Cu₂SiS₃ (Cmc2₁) (+2.25% biaxial strain in the (010) plane, other dimensions held) was studied in DFT (r2SCAN), where its energy relative to the unstrained structure equals 10.94 meV atom⁻¹ and its mean biaxial stress (tension positive) equals 4.237 GPa. CoPS (Pmn21) (+1% uniaxial strain along [100]) was studied in MS-PBEl, where its energy relative to the unstrained structure equals 0.875 meV atom⁻¹ and its uniaxial stress (tension positive) equals 2.590 GPa. Within DFT (LDA), YScO₄ (Cm) (+2% biaxial strain in the (010) plane) is found to have an energy relative to the unstrained structure of 6.635 meV atom⁻¹ and a mean biaxial stress (tension positive) of 4.899 GPa. face-centered cubic Pd (+1.5% biaxial strain in the (111) plane, other dimensions held) was studied in MEAM (force field), where its energy relative to the unstrained structure equals 8.438 meV atom⁻¹ and its mean biaxial stress (tension positive) equals 5.827 GPa. Within PET-OMAD-S (machine-learned potential), GaAl₃N₃As (P3m1) (-1.6% biaxial strain in the (0001) plane) is found to have an energy relative to the unstrained structure of 3.492 meV atom⁻¹ and a mean biaxial stress (tension positive) of -2.042 GPa. HfPtSe3Te (P3m1) (-0.75% biaxial strain in the (0001) plane) was studied in r²SCAN+D3(BJ), where its energy relative to the unstrained structure equals 1.310 meV atom⁻¹ and its mean biaxial stress (tension positive) equals -1.143 GPa. Mg₂Zn₂S₃Se (Pm) (-0.8% uniaxial strain along [010]) was studied in r²SCAN-L, where its energy relative to the unstrained structure equals 0.462 meV atom⁻¹ and its uniaxial stress (tension positive) equals -0.541 GPa. PdF₄ (Fdd2) (+2.4% biaxial strain in the (001) plane) was studied in MACE-MPA-0+D3(BJ) (machine-learned potential), where its energy relative to the unstrained structure equals 3.764 meV atom⁻¹ and its mean biaxial stress (tension positive) equals 1.889 GPa. MgIn2GeN4 (I-42m) (-1.5% biaxial strain in the (100) plane, other dimensions held) was studied in PET-OMAD-S (machine-learned potential), where its energy relative to the unstrained structure equals 5.970 meV atom⁻¹ and its mean biaxial stress (tension positive) equals -4.857 GPa. Li₂SnGeSe₃S (Cm) (+1.6% biaxial strain in the (100) plane, other dimensions held) was studied in SevenNet-0 (machine-learned potential), where its energy relative to the unstrained structure equals 2.512 meV atom⁻¹ and its mean biaxial stress (tension positive) equals 0.982 GPa. AlN (Fm-3m) (-3.6% biaxial strain in the (001) plane, other dimensions held) was studied in mBEEF, where its energy relative to the unstrained structure equals 50.98 meV atom⁻¹ and its mean biaxial stress (tension positive) equals -29.89 GPa. litharge (PbO) (-3% uniaxial strain along [001]) was studied in rev-vdW-DF2 (remark: doubtful: the pseudopotential, basis or grid may have caused an error), where its energy relative to the unstrained structure equals 1.410 meV atom⁻¹ and its uniaxial stress (tension positive) equals -0.515 GPa. RhPt2Sn (P4/mmm) (-1.2% uniaxial strain along [110]) was studied in PET-OMat-S (machine-learned potential), where its energy relative to the unstrained structure equals 1.480 meV atom⁻¹ and its uniaxial stress (tension positive) equals -2.368 GPa. Within optB86b-vdW, AgCNS (C2/c) (+4.5% shear strain between [010] and [100]) (remark: doubtful: it relaxed to a cell whose proportions differ from the given one's by over 8%) is found to have an energy relative to the unstrained structure of 1.783 meV atom⁻¹ and a shearing stress of 0.723 GPa. Within DFT (r2SCAN), Cs₅K₃S₂Se₂ (Cm) (+2.4% uniaxial strain along [100]) is found to have an energy relative to the unstrained structure of 0.877 meV atom⁻¹ and a uniaxial stress (tension positive) of 0.263 GPa. Within DFT (r2SCAN), low cristobalite (SiO₂) (+0.5% biaxial strain in the (001) plane) is found to have an energy relative to the unstrained structure of -0.094 meV atom⁻¹ and a mean biaxial stress (tension positive) of 0.288 GPa. K₂NaBi (P6₃/mmc) (-1% biaxial strain in the (0001) plane) was studied in r²SCAN+D3(BJ)-ATM, where its energy relative to the unstrained structure equals 0.936 meV atom⁻¹ and its mean biaxial stress (tension positive) equals -0.401 GPa. Within vdW-DF2, B3 ZnO (-0.8% biaxial strain in the (110) plane) is found to have an energy relative to the unstrained structure of 0.639 meV atom⁻¹ and a mean biaxial stress (tension positive) of -1.649 GPa. Within r²SCAN+rVV10, PtS (P4₂/m) (-4.5% uniaxial strain along [110]) is found to have an energy relative to the unstrained structure of 17.31 meV atom⁻¹ and a uniaxial stress (tension positive) of -7.084 GPa. V₂AlC MAX phase (+4.5% uniaxial strain along [1-100], other dimensions held) was studied in PET-MAD-S 1.6 (machine-learned potential), where its energy relative to the unstrained structure equals 21.62 meV atom⁻¹ and its uniaxial stress (tension positive) equals 12.32 GPa. Within DFT (r2SCAN), wurtzite BeO (P63mc) (+1.8% shear strain between [0001] and [1-100]) is found to have an energy relative to the unstrained structure of 1.022 meV atom⁻¹ and a shearing stress of 2.638 GPa. K₂CuIrH₆ (P3̄m1) (+1% biaxial strain in the (0001) plane) was studied in DFT (r2SCAN), where its energy relative to the unstrained structure equals 0.481 meV atom⁻¹ and its mean biaxial stress (tension positive) equals 0.543 GPa. Ba2SeH2 (I4/mmm) (+1% biaxial strain in the (100) plane, other dimensions held) was studied in r²SCAN+D3(BJ), where its energy relative to the unstrained structure equals 1.369 meV atom⁻¹ and its mean biaxial stress (tension positive) equals 0.903 GPa. Within GFN1-xTB (tight binding), Ga₃PAs₂ (P3m1) (+1% uniaxial strain along [0001]) is found to have an energy relative to the unstrained structure of 0.754 meV atom⁻¹ and a uniaxial stress (tension positive) of 1.024 GPa. Within optB88-vdW, 2H-WS₂ (P6₃/mmc) (+4.5% shear strain between [0001] and [1-100]) is found to have an energy relative to the unstrained structure of 1.595 meV atom⁻¹ and a shearing stress of 0.553 GPa. NbRuCo₂ (P4/mmm) (+4.5% shear strain between [001] and [110]) was studied in PET-MAD-S 1.6 (machine-learned potential), where its energy relative to the unstrained structure equals 13.30 meV atom⁻¹ and its shearing stress equals 7.391 GPa. Ti₂PtNiGe₂ (R3m) (+2% uniaxial strain along [0001], other dimensions held) was studied in DFT (r2SCAN), where its energy relative to the unstrained structure equals 5.634 meV atom⁻¹ and its uniaxial stress (tension positive) equals 5.460 GPa. Si4C3Ge (P-43m) (+1.5% biaxial strain in the (001) plane) was studied in DFT-PBEsol, where its energy relative to the unstrained structure equals 5.025 meV atom⁻¹ and its mean biaxial stress (tension positive) equals 4.239 GPa. Ga₂AlP₂As (I4̄m2) (-2.25% biaxial strain in the (001) plane, other dimensions held) was studied in DFT-PBEsol, where its energy relative to the unstrained structure equals 13.58 meV atom⁻¹ and its mean biaxial stress (tension positive) equals -4.577 GPa. ZrPd₃Au₂ (Cmmm) (-1% biaxial strain in the (001) plane) was studied in MACE-MPA-0 (machine-learned potential), where its energy relative to the unstrained structure equals 1.974 meV atom⁻¹ and its mean biaxial stress (tension positive) equals -1.913 GPa. Ti₄Pt₄In₂BiSb (I4̄) (+4.5% uniaxial strain along [110]) was studied in PET-OMAD-S (machine-learned potential), where its energy relative to the unstrained structure equals 18.74 meV atom⁻¹ and its uniaxial stress (tension positive) equals 6.612 GPa. Cd₂Zn₃SSe₄ (R3m) (-3% biaxial strain in the (11-20) plane) was studied in r²SCAN+rVV10, where its energy relative to the unstrained structure equals 14.12 meV atom⁻¹ and its mean biaxial stress (tension positive) equals -3.091 GPa.